First-principles data

According to r2SCAN, monoclinic P21/c ZrO2 co-doped with Gd (3.12%) and Nb (3.12%) on the cation sublattice (relaxed lattice parameters and positions (zero stress), one Zr30GdNbO64 SQS, no configurational averaging) (remark: not checked against measurements) has a shortest edge of the pseudocubic cell of 5.159 Å, a middle edge of the pseudocubic cell of 5.232 Å and a longest edge of the pseudocubic cell of 5.334 Å.
According to PBEsol, cerium-doped o-Hf0.5Zr0.5O2 (Pbcn), dopant content 6.25% of cation sites (Hf15Zr15Ce2O64 SQS supercell, one configuration, matched to the polar phase's (111) plane at +3% biaxial strain, own lowest-energy orientation) (remark: not checked against measurements) has a shortest edge of the pseudocubic cell of 5.071 Å, a middle edge of the pseudocubic cell of 5.230 Å and a longest edge of the pseudocubic cell of 5.570 Å.
At the r2SCAN+rVV10 level, polar orthorhombic (Pca21) HfO2 with Mg on 3.12% of the cation sites and compensating vacancies on 1.56% of the O sites (clamped to the polar phase's (111) plane at +2% biaxial strain, in its own lowest orientation, one quasi-random Hf31MgO63 cell) (remark: not checked against measurements) shows a shortest edge of the pseudocubic cell of 5.060 Å, a middle edge of the pseudocubic cell of 5.083 Å and a longest edge of the pseudocubic cell of 5.274 Å.
According to r2SCAN+rVV10, P21/c Hf0.75Zr0.25O2 with 3.12% of the cations replaced by Sr, charge-balanced by O vacancies at 1.56% site concentration (relaxed lattice parameters and positions (zero stress), one Hf23Zr8SrO63 SQS, no configurational averaging) (remark: not checked against measurements) has a shortest edge of the pseudocubic cell of 5.110 Å, a middle edge of the pseudocubic cell of 5.209 Å and a longest edge of the pseudocubic cell of 5.280 Å.
At the r2SCAN level, antipolar orthorhombic (Pbca) Hf0.5Zr0.5O2 with Al on 6.25% of the cation sites, Ce on 3.12% of the cation sites and compensating vacancies on 1.56% of the O sites (stress-free, one quasi-random Zr15Hf14Al2CeO63 cell) (remark: not checked against measurements) shows a shortest edge of the pseudocubic cell of 5.027 Å, a middle edge of the pseudocubic cell of 5.067 Å and a longest edge of the pseudocubic cell of 5.228 Å.
At the r2SCAN level, Pbcn-phase HfO2 with Ba substituting 3.12% of the cations, compensated by O vacancies at 1.56% of O sites (Hf31BaO63 SQS supercell, one configuration, matched to the polar phase's (111) plane at +3% biaxial strain, own lowest-energy orientation) (remark: not checked against measurements) shows a shortest edge of the pseudocubic cell of 5.044 Å, a middle edge of the pseudocubic cell of 5.217 Å and a longest edge of the pseudocubic cell of 5.582 Å.
At the LDA level, O-deficient monoclinic Hf0.25Zr0.75O2 (P21/c) with 3.12% of O sites vacant and uncompensated (relaxed lattice parameters and positions (zero stress), one Zr24Hf8O62 SQS, no configurational averaging) (remark: not checked against measurements) shows a shortest edge of the pseudocubic cell of 5.071 Å, a middle edge of the pseudocubic cell of 5.172 Å and a longest edge of the pseudocubic cell of 5.222 Å.
According to PBEsol, antipolar orthorhombic (Pbca) HfO2 doped with 6.25 cat.% Ce (Hf30Ce2O64 SQS supercell, one configuration, matched to the polar phase's (001) plane at -1% biaxial strain, own lowest-energy orientation) (remark: not checked against measurements) has a shortest edge of the pseudocubic cell of 4.995 Å, a middle edge of the pseudocubic cell of 5.098 Å and a longest edge of the pseudocubic cell of 5.195 Å.
According to r2SCAN+rVV10, antipolar orthorhombic (Pbca) HfO2 with Sr on 9.38% of the cation sites and compensating vacancies on 4.69% of the O sites (stress-free, one quasi-random Hf29Sr3O61 cell) (remark: not checked against measurements) has a shortest edge of the pseudocubic cell of 5.026 Å, a middle edge of the pseudocubic cell of 5.136 Å and a longest edge of the pseudocubic cell of 5.259 Å.
According to r2SCAN, HfO2:La,Gd (antipolar Pbca, La = 3.12% of cations, Gd = 3.12% of cations, compensating V_O = 1.56% of O sites) (relaxed lattice parameters and positions (zero stress), one Hf30LaGdO63 SQS, no configurational averaging) (remark: not checked against measurements) has a shortest edge of the pseudocubic cell of 5.027 Å, a middle edge of the pseudocubic cell of 5.100 Å and a longest edge of the pseudocubic cell of 5.255 Å.
At the PBEsol level, antipolar orthorhombic (Pbca) ZrO2 doped with 6.25 cat.% Ge (Zr30Ge2O64 SQS supercell, one configuration, matched to the polar phase's (111) plane at -1% biaxial strain, own lowest-energy orientation) (remark: not checked against measurements) shows a shortest edge of the pseudocubic cell of 5.004 Å, a middle edge of the pseudocubic cell of 5.043 Å and a longest edge of the pseudocubic cell of 5.227 Å.
At the LDA level, P21/c Hf0.5Zr0.5O2 with 6.25% of the cations replaced by Sc, charge-balanced by O vacancies at 1.56% site concentration (Hf15Zr15Sc2O63 SQS supercell, one configuration, matched to the polar phase's (111) plane at +3% biaxial strain, own lowest-energy orientation) (remark: not checked against measurements) shows a shortest edge of the pseudocubic cell of 4.930 Å, a middle edge of the pseudocubic cell of 5.090 Å and a longest edge of the pseudocubic cell of 5.292 Å.
At the LDA level, tetragonal (P42/nmc) ZrO2 with Y on 6.25% of the cation sites and compensating vacancies on 1.56% of the O sites (clamped to the polar phase's (111) plane at -1% biaxial strain, in its own lowest orientation, one quasi-random Zr30Y2O63 cell) (remark: not checked against measurements) shows a shortest edge of the pseudocubic cell of 5.031 Å, a middle edge of the pseudocubic cell of 5.043 Å and a longest edge of the pseudocubic cell of 5.106 Å.
At the r2SCAN level, antipolar orthorhombic (Pbca) ZrO2 with Sr on 3.12% of the cation sites and compensating vacancies on 1.56% of the O sites (clamped to the polar phase's (001) plane at -1% biaxial strain, in its own lowest orientation, one quasi-random Zr31SrO63 cell) (remark: not checked against measurements) shows a shortest edge of the pseudocubic cell of 5.027 Å, a middle edge of the pseudocubic cell of 5.147 Å and a longest edge of the pseudocubic cell of 5.244 Å.
According to PBEsol, P21/c ZrO2 with 6.25% of the cations replaced by Sc, charge-balanced by O vacancies at 1.56% site concentration (Zr30Sc2O63 SQS supercell, one configuration, matched to the polar phase's (001) plane at 0% biaxial strain, own lowest-energy orientation) (remark: not checked against measurements) has a shortest edge of the pseudocubic cell of 5.050 Å, a middle edge of the pseudocubic cell of 5.246 Å and a longest edge of the pseudocubic cell of 5.288 Å.
At the LDA level, antipolar orthorhombic (Pbca) HfO2 with Mo on 12.5% of the cation sites and compensating vacancies on 6.25% of the cation sites (stress-free, one quasi-random Hf26Mo4O64 cell) (remark: not checked against measurements) shows a shortest edge of the pseudocubic cell of 4.904 Å, a middle edge of the pseudocubic cell of 4.990 Å and a longest edge of the pseudocubic cell of 5.159 Å.